DFT results

- ZIF built from Zn nodes and linkers having F in position 2 and Cl in positions 4 and 5: PBE-D4 bulk modulus K 7.07 GPa, relative static permittivity ε_r(0) 2.33, largest cavity diameter (LCD) 8.29 Å
- ZIF built from Zn nodes and linkers having F in position 2 and H in positions 4 and 5: PBE-D3 bulk modulus K 6.93 GPa, volumetric mass density 0.958 g/cc